First-principles data

* reaction Ru(EtCp)(dmpd)* → Ru(CH3C(CH2)CC(CH2)CH3)(EtCp)* + H* on Ru(10-11), dmpd: 2,4-dimethylpentadienyl: rev-vdW-DF2 (remark: this method missed its lab check) forward barrier Ea,fwd, referenced to the adsorbed reactant 0.87 eV, transition-state energy relative to the gas-phase reactant -0.93 eV